formula  system  theory  nearest-neighbour Ta–Mo spacing (minimum) [angstrom]  net Bader charge of the Ta solute atom [e]  grain boundary expansion relative to the clean boundary, measured along the boundary normal [angstrom]
tantalum-containing [1-10] symmetric tilt boundary Σ11(332) in bcc molybdenum  dopant on Mo site, 4.3 dopant atoms/nm²  r2SCAN  2.66  0.66  0.01